First-principles data

hydroxylated (101) face of α-cristobalite SiO2 with 4.9 OH nm⁻² present as single silanols, band of the C-H stretch of CH bonded to two C and Ru (mixed with the antisymmetric C-H stretch of CH3 bonded to C; one mode per cell) at the reacting site after the step O-H* + Ru(EtCp)(dmpd) → O-Ru(dmpd)* + EtCpH (dmpd = 2,4-dimethylpentadienyl), slab model with a cell area of 1.6 nm² | GGA-PBEsol (remark: not checked against measurements; the product may have lower forms; rough, from few k-points) | sum of the two in-plane components of the infrared intensity per cell 7.9 km/mol